B<sub>2</sub>NP (space group No. 166)
functional: rev-vdW-DF2
D(E) averaged from about 0.2 eV below to about 0.2 eV above E<sub>F</sub>: 0.269 states/eV per atom

VRuSi (space group No. 157), at the lattice parameters of WRuSi
functional: DFT-PBEsol
remark: doubtful: the average over energy may be far from the value at the Fermi level itself, and can even change the other way
D(E) averaged from about 0.2 eV below to about 0.2 eV above E<sub>F</sub>: 0.979 states/eV per atom

orthorhombic platinum silicide, +2% isotropic strain within the (001) plane
functional: DFT (r2SCAN)
D(E) averaged from about 0.2 eV below to about 0.2 eV above E<sub>F</sub>: 0.223 states/eV per atom
strain energy per atom: 10.20 meV atom⁻¹
avg. in-plane stress (+ = tension): 5.205 GPa

Cu<sub>4</sub>PdNiSn<sub>2</sub> (space group No. 25)
functional: DFT (r2SCAN)
D(E) averaged from about 0.2 eV below to about 0.2 eV above E<sub>F</sub>: 0.376 states/eV per atom

Pb2CGe (space group P-6m2)
functional: rev-vdW-DF2
remark: doubtful: the k-mesh, or the interpolation on it, may be too coarse
D(E) averaged from about 0.2 eV below to about 0.2 eV above E<sub>F</sub>: 0.845 states/eV per atom
mean carrier speed at the Fermi energy: 4.711 10⁵ m/s

yttrium nickel borocarbide (space group No. 139), uniaxial strain ∥ [001]: -1%
functional: DFT-PBEsol
D(E) averaged from about 0.2 eV below to about 0.2 eV above E<sub>F</sub>: 0.446 states/eV per atom
strain energy per atom: 0.575 meV atom⁻¹

ordered Mg<sub>0.5</sub>Zn<sub>0.5</sub> (space group No. 187)
functional: DFT-PBEsol
D(E) averaged from about 0.2 eV below to about 0.2 eV above E<sub>F</sub>: 0.319 states/eV per atom
mean carrier speed at the Fermi energy: 11.13 10⁵ m/s

NbWSe4 (space group P-6m2)
functional: DFT-PBE
D(E) averaged from about 0.2 eV below to about 0.2 eV above E<sub>F</sub>: 0.452 states/eV per atom

IrSn4 (space group Ccce), +0.75% biaxial strain in the (001) plane
functional: DFT (r2SCAN)
D(E) averaged from about 0.2 eV below to about 0.2 eV above E<sub>F</sub>: 0.356 states/eV per atom
avg. in-plane stress (+ = tension): 1.198 GPa

PtRhCo<sub>2</sub> (space group No. 166)
functional: DFT-PBEsol
D(E) averaged from about 0.2 eV below to about 0.2 eV above E<sub>F</sub>: 1.248 states/eV per atom
mean carrier speed at the Fermi energy: 3.278 10⁵ m/s
spin polarization around the Fermi energy: -52.32 %
largest atomic spin magnetic moment: 1.965 μB

ScV<sub>3</sub>As<sub>5</sub> (space group No. 189), under 6 GPa
functional: DFT-PBEsol
D(E) averaged from about 0.2 eV below to about 0.2 eV above E<sub>F</sub>: 0.732 states/eV per atom
spin polarization around the Fermi energy: 23.10 %
largest atomic spin magnetic moment: 0.660 μB

LaAgO<sub>3</sub> (space group No. 221)
functional: DFT (r2SCAN)
remark: doubtful
D(E) averaged from about 0.2 eV below to about 0.2 eV above E<sub>F</sub>: 0.169 states/eV per atom

AgCuPdSn (space group No. 216)
functional: LAK
D(E) averaged from about 0.2 eV below to about 0.2 eV above E<sub>F</sub>: 0.288 states/eV per atom
mean carrier speed at the Fermi energy: 11.66 10⁵ m/s

TiCrO<sub>3</sub> (space group No. 155), +3% isotropic strain within the (0001) plane
functional: PBE+U
remark: doubtful
D(E) averaged from about 0.2 eV below to about 0.2 eV above E<sub>F</sub>: 0.546 states/eV per atom
spin polarization around the Fermi energy: 20.19 %

Cu<sub>2</sub>MgSiSe<sub>4</sub> (space group No. 164)
functional: optB88-vdW
D(E) averaged from about 0.2 eV below to about 0.2 eV above E<sub>F</sub>: 0.472 states/eV per atom

AlMoCo<sub>2</sub> (space group No. 65)
functional: DFT-PBE
D(E) averaged from about 0.2 eV below to about 0.2 eV above E<sub>F</sub>: 0.773 states/eV per atom
mean carrier speed at the Fermi energy: 2.812 10⁵ m/s

Na<sub>2</sub>Zn<sub>2</sub>CS (space group No. 99), at the lattice parameters of Na<sub>2</sub>Mn<sub>2</sub>CS
functional: DFT-PBEsol
D(E) averaged from about 0.2 eV below to about 0.2 eV above E<sub>F</sub>: 0.108 states/eV per atom

MgLa<sub>6</sub>In (space group No. 123), at the lattice parameters of MgLa<sub>6</sub>Al
functional: DFT-PBE
D(E) averaged from about 0.2 eV below to about 0.2 eV above E<sub>F</sub>: 1.235 states/eV per atom

ordered Ta<sub>0.5</sub>Nb<sub>0.5</sub>C (space group No. 187), +2.4% (11-20) biaxial strain, out-of-plane dimension fixed
functional: DFT-PBEsol
D(E) averaged from about 0.2 eV below to about 0.2 eV above E<sub>F</sub>: 0.890 states/eV per atom
mean carrier speed at the Fermi energy: 3.181 10⁵ m/s

IrSi<sub>2</sub> (space group No. 225), uniaxial strain ∥ [001]: +1.2%
functional: AM05
D(E) averaged from about 0.2 eV below to about 0.2 eV above E<sub>F</sub>: 0.342 states/eV per atom
mean carrier speed at the Fermi energy: 8.125 10⁵ m/s

LaBiRu2O6 (space group R32), at 7.5 GPa
functional: DFT-PBE
D(E) averaged from about 0.2 eV below to about 0.2 eV above E<sub>F</sub>: 0.505 states/eV per atom
spin polarization around the Fermi energy: -70.37 %
largest atomic spin magnetic moment: 0.775 μB

MoNbN2 (space group P-6m2)
functional: DFT-PBE
D(E) averaged from about 0.2 eV below to about 0.2 eV above E<sub>F</sub>: 0.450 states/eV per atom
mean carrier speed at the Fermi energy: 3.986 10⁵ m/s

VGeSi (space group No. 43), uniaxial strain ∥ [100]: +0.75%
functional: DFT (LDA)
D(E) averaged from about 0.2 eV below to about 0.2 eV above E<sub>F</sub>: 0.619 states/eV per atom

Fe<sub>3</sub>NiP<sub>4</sub> (space group No. 6)
functional: DFT-PBEsol
D(E) averaged from about 0.2 eV below to about 0.2 eV above E<sub>F</sub>: 0.383 states/eV per atom

SiPb (space group P63mc)
functional: DFT-PBE
D(E) averaged from about 0.2 eV below to about 0.2 eV above E<sub>F</sub>: 0.073 states/eV per atom

AgBi2 (space group P6/mmm)
functional: WC
D(E) averaged from about 0.2 eV below to about 0.2 eV above E<sub>F</sub>: 0.455 states/eV per atom
mean carrier speed at the Fermi energy: 9.058 10⁵ m/s

HfSi2 (space group Fm-3m)
functional: DFT (LDA)
D(E) averaged from about 0.2 eV below to about 0.2 eV above E<sub>F</sub>: 0.769 states/eV per atom
mean carrier speed at the Fermi energy: 5.115 10⁵ m/s

Fe3PtNi4 (space group P4/mmm), -0.5% uniaxial strain along [001]
functional: DFT-PBEsol
D(E) averaged from about 0.2 eV below to about 0.2 eV above E<sub>F</sub>: 0.764 states/eV per atom
spin polarization around the Fermi energy: -55.70 %
largest atomic spin magnetic moment: 2.797 μB
strain energy per atom: 0.137 meV atom⁻¹
σ (uniaxial, tension positive): -0.783 GPa

MnFeCo<sub>2</sub> (space group No. 99), uniaxial strain ∥ [100]: -1%
functional: DFT-PBEsol
remark: doubtful
D(E) averaged from about 0.2 eV below to about 0.2 eV above E<sub>F</sub>: 1.500 states/eV per atom
mean carrier speed at the Fermi energy: 2.626 10⁵ m/s
spin polarization around the Fermi energy: -16.72 %
largest atomic spin magnetic moment: 1.460 μB
strain energy per atom: 0.817 meV atom⁻¹
σ (uniaxial, tension positive): -3.594 GPa

α-Sn (space group Fd-3m)
functional: PBE+D3(BJ)
D(E) averaged from about 0.2 eV below to about 0.2 eV above E<sub>F</sub>: 0.064 states/eV per atom

ordered HgSe<sub>0.4</sub>Te<sub>0.6</sub> (space group No. 166)
functional: DFT-PBE
remark: doubtful
D(E) averaged from about 0.2 eV below to about 0.2 eV above E<sub>F</sub>: 0.480 states/eV per atom

MnAu3 (space group Cmmm)
functional: PW91
remark: not the ground state
D(E) averaged from about 0.2 eV below to about 0.2 eV above E<sub>F</sub>: 0.435 states/eV per atom
mean carrier speed at the Fermi energy: 5.871 10⁵ m/s
spin polarization around the Fermi energy: -29.18 %
largest atomic spin magnetic moment: 3.905 μB